DFT results

Task: estimate the RPBE on r2SCAN geometries result for amorphous W39Si23N38 with one W atom replaced by Cu (mean across local environments, one per site) (remark: not checked against measurements; a learned potential made the glass; sites were chosen for an easy hop of the host's atom).
Answer: barrier to jump into a neighbouring W vacancy 0.82 eV

Q: What does transition-state theory on rev-vdW-DF2//r2SCAN+rVV10 give for the reaction CH3* + H* → CH2* + H2(g) (elimination from an adsorbed fragment; the group's H leaves with the other site's H, and its C atom bonds to that site) at an atom of a step's edge and a top atom bonded to it (Si-CH3 and C-H) on H-covered 4H-SiC(000-1) with bilayer steps, apart from the reacting sites (2.62 nm² surface cell) (remark: not checked against measurements)?
A: The log10(k/s⁻¹) at 1100 °C is -0.6, the log10(k/s⁻¹) at 1350 °C is 1.8 and the log10(k/s⁻¹) at 1600 °C is 3.6.

Task: estimate the vdW-DF2 result for TMA/Al(111) (clean surface) (coverage 0.91 × 10¹⁴ cm⁻², molecular state) (remark: the same calculation in r2SCAN+rVV10 missed its lab check; counts from the monomer, though the vapour can be largely dimers).
Answer: binding energy to the surface (negative if bound) -0.46 eV

Task: estimate the r2SCAN+rVV10 result for the band of the rock of CH3 bonded to Si (mixed with the antisymmetric Si-C stretch of CH3 bonded to Si; the lower in wavenumber of 2 such; 2 modes per cell) at the reacting site after the step O-H* + SiMe3(NMe2) → O-SiMe3* + HNMe2 on a-Al2O3 (7.2 OH/nm²) (cell area 1.1 nm²) (remark: not checked against measurements; one small patch, and a learned potential made the glass; the product may have lower forms).
Answer: IR band intensity per simulation cell (electric field along the surface normal) 13 km/mol

Task: estimate the rev-vdW-DF2//r2SCAN+rVV10 result for HCl adsorbed on fluorinated bixbyite In2O3(111), with 3.4 bridging F per nm² (coverage 0.56 per nm², intact) (remark: not checked against measurements; at best metastable, as a reacted form is lower in r2SCAN+rVV10).
Answer: binding energy to the surface (negative if bound) -0.17 eV

Task: estimate the r2SCAN on r2SCAN+rVV10 geometries result for an F atom (bonded to Zr of the surface) of reacted hexafluorobutadiene (split into C4F4 (on O and Zr) and 2 × F (on Zr)) on bare m-ZrO2(-111) surface (areal coverage of 0.75 per square nanometer) (remark: other products may be lower).
Answer: Bader effective charge of fluorine in the ground state -0.71 e, final-state partial charge on F from Bader analysis, including the charge of the core hole 0.02 e and Bader electrons gained by the adsorbate upon core-hole creation (overestimates the charge transfer) 0.22

Task: estimate the a collision-limit estimate on ωB97M-V//PBE0-D3(BJ) result for the gas-phase reaction SnH2(OMe2) → SnH2 + Me2O (remark: not checked against measurements).
Answer: log10 k_∞ (s⁻¹), upper bound, 200 °C 9.5, log10 k_∞ (s⁻¹), upper bound, 300 °C 10.7 and log10 k_∞ (s⁻¹), upper bound, 400 °C 11.6

Q: What does HSE06 (relaxed in HSE06) give for one absorbed water molecule (undissociated or split into a hydroxyl pair) in an amorphous oxide with cation ratio In:Ga:Zn = 1:1:4 (at a site beside a void where it rests at charge 0 as two hydroxyls, with O bonded to Ga at 1.88 Å, Zn at 2.04 Å, Zn at 2.30 Å, and O bonded to Zn at 1.93 Å, Zn at 1.99 Å, Fermi level at the conduction band minimum, against water vapour) (remark: a learned potential made the glass; not checked against measurements, and a related check on crystals missed; without dispersion; one site in one model)?
A: The formation energy at charge 0 is -0.82 eV.

Q: What does r2SCAN with semicore states give for an O atom (bonded to 3 In and 1 Zn at 1.97 to 2.24 Å) in reduced-density amorphous InGaZnO4 (ρ = 5.53 g cm⁻³) (quenched structure 7, no defects) (remark: such values missed their lab check; a learned potential made the glass)?
A: The C_Q (e²qQ/h) of ¹⁷O is -2.24 MHz.

Q: What does r2SCAN+rVV10 give for a Ru atom (bonded to 8 C, and to 3 Ru of the surface) of intact adsorbed (benzene)(1,3-cyclohexadiene)ruthenium on clean Ru(0001) (areal coverage of 0.99 per square nanometer) (remark: partly dissociated, with a bond stretched by over 18%; at best metastable, as a reacted form is lower)?
A: The length of the shortest ruthenium–carbon bond is 2.15 Å, the length of the longest ruthenium–carbon bond is 2.53 Å, the shortest bond length Ru-Ru (to the surface) is 2.64 Å, the longest bond length Ru-Ru (to the surface) is 2.88 Å and the vertical offset Δz from the highest non-H atom of the pre-adsorption surface is 2.2 Å.

Task: estimate the DFT-r2SCAN result for a Zn atom (bonded to 4 O; 2.60 Å from the defect) at an O vacancy holding two H (charge +2; as one H on metal and a hydroxyl; the missing O was bonded to 3 Ga; nearest metals Ga at 1.8 Å, Ga at 1.9 Å, Ga at 2.2 Å, Ga at 3.4 Å and Ga at 3.7 Å) in amorphous Ga-Zn-O with Ga:Zn = 5:1 (remark: such values missed their lab check; a learned potential made the glass).
Answer: ⁶⁷Zn quadrupolar coupling constant C_Q -25.1 MHz and quadrupolar asymmetry parameter η_Q 0.58

Task: estimate the ωB97M-V//ωB97X-D3(BJ) result for gaseous IrMeCl (name: chloro(methyl)iridium) (remark: a ground state's spin is unsure).
Answer: Ir 5d component of the MO hosting the attached electron after anion rearrangement 79 %, Ir 6s component of the MO hosting the attached electron after anion rearrangement 14 % and excess-electron orbital RMS radius, rearranged anion 1.3 Å